Simulation summary

crystal  system  method  remark  core-level C 1s binding-energy shift (relative to C bonded to 3 H and C in gaseous AlEt3) [eV]
α-cristobalite SiO$_2$(101) slab with single (Q3) silanols at a coverage of 4.9 nm⁻²  C atom (in C2H7AlN; bonded to 3 H and C) of the adsorbed product of the step O-AlEt2* + NH3 → O-AlEt(NH2)* + C2H6 (earlier: AlEt3 monomer binds at O-H and loses Et as C2H6), adsorbed at a surface density of 0.61 × 10¹⁴ per cm²  PBEsol ΔSCF on r2SCAN+rVV10 geometries  not checked against measurements; the product may have lower forms  -0.61